cubic AlAs, substitutional Sn on the As site, q = -1 / HSE / interatomic separation r(Sn-Al) for the 4 Al atoms closest to Sn 2.55 angstrom / force constant k of the Sn–Al stretch (4 nearest Al atoms) 7.7 eV/Å²